Calculated properties

Q: What does r2SCAN+rVV10 give for Mg6TiO8 in Fm-3m?
A: The bulk modulus B_0 is 151 GPa.